Computed values

compound & system & theory & density of states within about 0.4 eV of the Fermi energy [states/eV per atom] \\
\hline
B1 lanthanum monotelluride & Hf$_{\mathrm{La}}$, 1 of 16 replaced & PBE & 0.767 \\